First-principles data

HISS gives a C atom occupying an O lattice site in beta-gallium sesquioxide in No. 12 (on O bonded to 3 Ga at 1.87 Å on average, magnetization 1 μB per cell at charge +5 and 0 μB per cell at charge +4) (remark: it has rearranged away from the named sites; the same atoms are lower as another defect; an unsure charge correction; one vibration describes it poorly; such values missed their lab check) a Huang–Rhys S of the final charge state +5 after a vertical transition at the geometry of charge state +4 of 65, an effective phonon energy ħΩ in charge state +5, along the +5/+4 configuration coordinate of 21 meV, a Huang–Rhys S of the final charge state +4 after a vertical transition at the geometry of charge state +5 of 93, an effective phonon energy ħΩ in charge state +4, along the +5/+4 configuration coordinate of 25 meV and an emission linewidth at 0 K for electron capture by the +5 charge state of 0.39 eV.
HISS predicts that a N atom occupying an O lattice site in m-hafnium(IV) oxide (on O bonded to 3 Hf at 2.08 Å on average, magnetization 0 μB per cell at charge +1 and 1 μB per cell at charge 0) (remark: one charge is never the lowest (negative U); a lower electronic state was found; one vibration describes it poorly; such values missed their lab check) has a Huang–Rhys S of the final charge state +1 after a vertical transition at the geometry of charge state 0 of 34, an effective phonon energy ħΩ in charge state +1, along the +1/0 configuration coordinate of 73 meV and an effective phonon energy ħΩ in charge state 0, along the +1/0 configuration coordinate of 38 meV.
DFT-r2SCAN gives Au on Si's site in alpha-quartz SiO2 in P3221 (net spin 2 μB at charge +1 and 1 μB at charge 0) (remark: one vibration describes it poorly; from an extrapolated curve; such values missed their lab check) a Huang–Rhys S of the final charge state +1 after a vertical transition at the geometry of charge state 0 of 25.
DFT-HSE06 predicts that the Ru interstitial in corundum (aluminum(III) oxide) (total magnetic moment 2 μB for q = 0 and 1 μB for q = -1) (remark: the spin is unsure; a lower electronic state was found; one charge is never the lowest (negative U); one vibration describes it poorly; from an extrapolated curve; such values missed their lab check) has a Huang–Rhys S of the final charge state -1 after a vertical transition at the geometry of charge state 0 of 110.
DFT-r2SCAN predicts that P on Si's site next to interstitial H in beta-Si3N4 in P63/m (net spin 0 μB at charge +2 and 1 μB at charge +1, in a metastable form at charge +2) (remark: a lower electronic state was found; it has rearranged away from the named sites; one charge is never the lowest (negative U); the pair isn't bound at some charges; one vibration describes it poorly; such values missed their lab check) has a Huang–Rhys S of the final charge state +2 after a vertical transition at the geometry of charge state +1 of 12, an effective phonon energy ħΩ in charge state +2, along the +2/+1 configuration coordinate of 337 meV and an effective phonon energy ħΩ in charge state +1, along the +2/+1 configuration coordinate of 65 meV.